Calculations on Ni2 P4 Sr1 (Fddd) (r2SCAN structure, axes a < b < c) with LAK yield a Sharvin conductance per unit area through the (001) plane of 0.241 ×10¹⁵ S/m², a Sharvin conductance per unit area through the (100) plane of 0.275 ×10¹⁵ S/m², a Sharvin conductance per unit area through the (010) plane of 0.360 ×10¹⁵ S/m², a Sharvin conductance per unit area through the (110) plane of 0.298 ×10¹⁵ S/m², a Sharvin conductance per unit area through the (101) plane of 0.275 ×10¹⁵ S/m² and a Sharvin conductance per unit area through the (011) plane of 0.341 ×10¹⁵ S/m². Calculations on Pd3 Te2 (Cmcm) (r2SCAN structure, axes a < c < b) with r2SCAN + SOC yield a Sharvin conductance per unit area through the (111) plane of 0.583 ×10¹⁵ S/m².